{"compound": "La3Ag9Ga2", "space_group": "Immm", "method": "DFT (r2SCAN)", "number of 5d electrons per lanthanum atom in filled states": 2.2, "occupied La 5d band center relative to the Fermi level [eV]": -2.25, "number of 4f electrons per lanthanum atom in filled states": 0.2, "occupied La 4f band center relative to the Fermi level [eV]": -1.84, "number of 4d electrons per silver atom in filled states": 9.8, "occupied Ag 4d band center relative to the Fermi level [eV]": -5.08}
{"compound": "Ni2VGa", "space_group": "Fm-3m", "method": "DFT (r2SCAN)", "remark": "metallic, and in good metals electrons carry most of the heat", "bulk-to-shear modulus ratio": 4.34, "longitudinal sound velocity [km s⁻¹]": 5.68, "shear sound velocity [km s⁻¹]": 2.38, "average sound velocity [km s⁻¹]": 2.70, "T_D [K]": 352, "minimum phonon thermal conductivity [W/(m K)]": 1.1}
{"compound": "Cu8AuAl2", "space_group": "C2/m", "method": "DFT (r2SCAN)", "average volume per atom [Å³/atom]": 12.6}
{"compound": "BaLaAgTe3", "space_group": "P2_1/m", "method": "r2SCAN+rVV10", "average volume per atom [Å³/atom]": 35.6}